| Compound | Space group | Method | Result |
|---|---|---|---|
| Mn2As2O7 | C2/m | r2SCAN+U | O 2p PDOS per atom integrated over occupied states 5.1; DOS-weighted average of E − E_VBM over occupied O 2p states -3.79 eV |
| Sc3Te | P4/mmm, #123 | r²SCAN | Sc 3d PDOS per atom integrated over occupied states 1.9; occupied Sc 3d band center relative to the Fermi level -1.17 eV; Te 5s PDOS per atom integrated over occupied states 1.7; occupied Te 5s band center relative to the Fermi level -12.68 eV; Te 5p PDOS per atom integrated over occupied states 4.6; occupied Te 5p band center relative to the Fermi level -4.46 eV |
| TbCoGa | Pnma, #62 | r²SCAN | Tb 5d PDOS per atom integrated over occupied states 2.3; occupied Tb 5d band center relative to the Fermi level -2.21 eV; Co 3d PDOS per atom integrated over occupied states 7.9; occupied Co 3d band center relative to the Fermi level -1.57 eV; Ga 4s PDOS per atom integrated over occupied states 1.2; occupied Ga 4s band center relative to the Fermi level -6.63 eV |
| Ba3Sr5Cu4Co4O24 | Cm | r2SCAN+U | Ba 5p PDOS per atom integrated over occupied states 5.9; occupied Ba 5p band center relative to the Fermi level -9.90 eV; Cu 3d PDOS per atom integrated over occupied states 8.9; occupied Cu 3d band center relative to the Fermi level -3.38 eV; Co 3d PDOS per atom integrated over occupied states 6.8; occupied Co 3d band center relative to the Fermi level -4.77 eV |
| Pu2Te4O11Cl2 | P-1, #2 | r2SCAN+U | Te 5p PDOS per atom integrated over occupied states 1.9; DOS-weighted average of E − E_VBM over occupied Te 5p states -4.18 eV; Cl 3p PDOS per atom integrated over occupied states 5.6; DOS-weighted average of E − E_VBM over occupied Cl 3p states -1.04 eV; O 2p PDOS per atom integrated over occupied states 4.9; DOS-weighted average of E − E_VBM over occupied O 2p states -2.64 eV |
| Pd3V4Te16 | C2/m, #12 | r2SCAN+rVV10 | Pd 4d PDOS per atom integrated over occupied states 9.2; occupied Pd 4d band center relative to the Fermi level -3.79 eV; V 3d PDOS per atom integrated over occupied states 3.9; occupied V 3d band center relative to the Fermi level -1.60 eV; Te 5s PDOS per atom integrated over occupied states 1.9; occupied Te 5s band center relative to the Fermi level -11.33 eV |
| Fr3TiCl6 | C2/c, #15 | r2SCAN+U+rVV10 | Ti 3d PDOS per atom integrated over occupied states 2.4; Cl 3p PDOS per atom integrated over occupied states 5.6; DOS-weighted average of E − E_VBM over occupied Cl 3p states -2.75 eV |
| Ca3GaP | Pnma, #62 | r2SCAN+rVV10 | Ga 4s PDOS per atom integrated over occupied states 1.7; occupied Ga 4s band center relative to the Fermi level -5.75 eV; Ga 4p PDOS per atom integrated over occupied states 3.1; occupied Ga 4p band center relative to the Fermi level -0.96 eV; P 3p PDOS per atom integrated over occupied states 5.0; occupied P 3p band center relative to the Fermi level -2.30 eV |
| BaCu3Ga2 | Cmcm, #63 | r²SCAN | Ga 4p PDOS per atom integrated over occupied states 2.9; occupied Ga 4p band center relative to the Fermi level -3.15 eV |
| SrMn7O12 | Im-3 | r2SCAN+U | Mn 3d PDOS per atom integrated over occupied states 4.9; occupied Mn 3d band center relative to the Fermi level -4.60 eV; O 2p PDOS per atom integrated over occupied states 5.1; occupied O 2p band center relative to the Fermi level -4.22 eV |
| skutterudite Sn3Ir2Se3 | R-3 | r²SCAN | Se 4p PDOS per atom integrated over occupied states 4.4; DOS-weighted average of E − E_VBM over occupied Se 4p states -3.92 eV |
| Bi3TeSe6 | P21/m, #11 | r2SCAN+rVV10 | Se 4p PDOS per atom integrated over occupied states 4.5; occupied Se 4p band center relative to the Fermi level -3.06 eV |
| Rb2PdC2 | P-3m1, #164 | r²SCAN | Rb 4p PDOS per atom integrated over occupied states 6.0; DOS-weighted average of E − E_VBM over occupied Rb 4p states -11.51 eV; Pd 4d PDOS per atom integrated over occupied states 9.3; DOS-weighted average of E − E_VBM over occupied Pd 4d states -1.46 eV; C 2p PDOS per atom integrated over occupied states 3.3; DOS-weighted average of E − E_VBM over occupied C 2p states -3.16 eV |
| ScRhGa5 | P4/mmm, #123 | r²SCAN | Sc 3d PDOS per atom integrated over occupied states 2.1; occupied Sc 3d band center relative to the Fermi level -2.41 eV; Rh 4d PDOS per atom integrated over occupied states 8.4; occupied Rh 4d band center relative to the Fermi level -3.30 eV; Ga 4s PDOS per atom integrated over occupied states 1.1; occupied Ga 4s band center relative to the Fermi level -6.84 eV |
| MgGaSnS4 | Imma, #74 | r²SCAN | Ga 4s PDOS per atom integrated over occupied states 1.0; occupied Ga 4s band center relative to the Fermi level -9.10 eV; Ga 4p PDOS per atom integrated over occupied states 1.6; Sn 5s PDOS per atom integrated over occupied states 1.5; occupied Sn 5s band center relative to the Fermi level -7.16 eV; Sn 5p PDOS per atom integrated over occupied states 1.8 |
| CoPt2Te6 | C2/m, #12 | r2SCAN+rVV10 | Co 3d PDOS per atom integrated over occupied states 8.0; occupied Co 3d band center relative to the Fermi level -1.58 eV; Pt 5d PDOS per atom integrated over occupied states 8.8; occupied Pt 5d band center relative to the Fermi level -4.15 eV; Te 5s PDOS per atom integrated over occupied states 1.9; occupied Te 5s band center relative to the Fermi level -11.58 eV |
| C13H22B2N2Zn | P-1, #2 | r2SCAN+rVV10 | N 2p PDOS per atom integrated over occupied states 3.7; DOS-weighted average of E − E_VBM over occupied N 2p states -3.75 eV; H 1s PDOS per atom integrated over occupied states 0.8; DOS-weighted average of E − E_VBM over occupied H 1s states -3.54 eV; Zn 3d PDOS per atom integrated over occupied states 10; DOS-weighted average of E − E_VBM over occupied Zn 3d states -4.27 eV |
| TaIBr3 | Immm, #71 | r2SCAN+rVV10 | Ta 5d PDOS per atom integrated over occupied states 3.7; I 5p PDOS per atom integrated over occupied states 5.2; DOS-weighted average of E − E_VBM over occupied I 5p states -1.97 eV; Br 4p PDOS per atom integrated over occupied states 5.2; DOS-weighted average of E − E_VBM over occupied Br 4p states -2.93 eV |
| Nb6InSn | Amm2, #38 | r²SCAN | Nb 4d PDOS per atom integrated over occupied states 4.3; occupied Nb 4d band center relative to the Fermi level -1.90 eV; In 5s PDOS per atom integrated over occupied states 1.0; occupied In 5s band center relative to the Fermi level -6.57 eV; In 5p PDOS per atom integrated over occupied states 2.4; occupied In 5p band center relative to the Fermi level -2.63 eV |
| Nd3Cu3Sb4 | I-43d, #220 | r²SCAN | Sb 5p PDOS per atom integrated over occupied states 3.8; DOS-weighted average of E − E_VBM over occupied Sb 5p states -2.64 eV |
| PdP3O9 | P-1, #2 | r²SCAN | Pd 4d PDOS per atom integrated over occupied states 8.1; DOS-weighted average of E − E_VBM over occupied Pd 4d states -3.11 eV; P 3p PDOS per atom integrated over occupied states 1.0; DOS-weighted average of E − E_VBM over occupied P 3p states -6.71 eV; O 2p PDOS per atom integrated over occupied states 4.8; DOS-weighted average of E − E_VBM over occupied O 2p states -4.23 eV |
| TlAgFe2I8 | C2/m | r2SCAN+U+rVV10 | Tl 6s PDOS per atom integrated over occupied states 2.0; DOS-weighted average of E − E_VBM over occupied Tl 6s states -4.27 eV; Tl 6p PDOS per atom integrated over occupied states 0.9; Ag 4d PDOS per atom integrated over occupied states 9.9; DOS-weighted average of E − E_VBM over occupied Ag 4d states -2.96 eV; Fe 3d PDOS per atom integrated over occupied states 6.1 |
| Hf3Ni4Sb4 | I-42m, #121 | r²SCAN | Hf 5d PDOS per atom integrated over occupied states 3.2; DOS-weighted average of E − E_VBM over occupied Hf 5d states -2.51 eV; Ni 3d PDOS per atom integrated over occupied states 8.9; DOS-weighted average of E − E_VBM over occupied Ni 3d states -2.00 eV; Sb 5s PDOS per atom integrated over occupied states 1.5; DOS-weighted average of E − E_VBM over occupied Sb 5s states -9.83 eV |
| Ti3Ir4Al8 | Fm-3m, #225 | r²SCAN | Ti 3d PDOS per atom integrated over occupied states 2.9; occupied Ti 3d band center relative to the Fermi level -2.08 eV; Ir 5d PDOS per atom integrated over occupied states 8.1; occupied Ir 5d band center relative to the Fermi level -3.69 eV; Al 3p PDOS per atom integrated over occupied states 2.2; occupied Al 3p band center relative to the Fermi level -4.19 eV |